SOGGA gives a neutral Ni-on-Co antisite in Co8NiB2Si4 (space group I-42m) (30-atom cell) a near-Fermi-level density of states (DOS, window half-width ≈ 0.4 eV) of 0.812 states/eV per atom.
OFR2 gives Co5Ni (space group P-62m, no. 189) a near-Fermi-level density of states (DOS, window half-width ≈ 0.4 eV) of 0.847 states/eV per atom, a degree of spin polarisation around E_F of -62.33 % and a largest on-site spin moment of 1.668 μ_B.